Calculated properties

crystal & case & functional & energy of the slab's highest occupied state with respect to vacuum prior to reaction [eV] & slab LUMO energy relative to vacuum before the reaction step [eV] \\
\hline
α-cristobalite SiO$_{2}$(101) surface with 4.9 single silanol groups/nm² & reaction O-AlMe2* + MeNH2 → O-AlMe(NHMe)* + CH4 (co-reactant's ligand exchange; following O-H* + AlMe3 → O-AlMe2* + CH4; the grafted Al is bonded to one O and one OH of the surface), periodic cell with a 1.63 nm² cross section & r2SCAN+rVV10 & -6.67 & -1.56 \\